When CsRa2BiO5 (cesium radium bismuth oxide) (No. 71) is calculated with r2SCAN, the E_form is -2.0 eV per atom.
We ran r²SCAN+rVV10 on LaPtSb (P3m1) and found that its worst-axis ρ0λ is 37.3 ×10⁻¹⁶ Ω m².
When Ca2H2Te (No. 139) is calculated with HSE06, the computed energy gap is 1.9 eV.
We ran r2SCAN on YRh3Sn2 (P6mm) and found that its Fermi-level DOS projected onto Y 4d orbitals (per eV per Y atom) is 0.15, its Fermi-level DOS projected onto Rh 4d orbitals (per eV per Rh atom) is 0.26, its Fermi-level DOS projected onto Sn 5s orbitals (per eV per Sn atom) is 0.017 and its Fermi-level DOS projected onto Sn 5p orbitals (per eV per Sn atom) is 0.17.